Computed values

Task: estimate the DFT-PBE result for Mg₅Cd₃S₈ [P-42m] (remark: doubtful: it includes the strain energy of another functional's geometry).
Answer: E − E(P-4 ordering) 1.038 meV/atom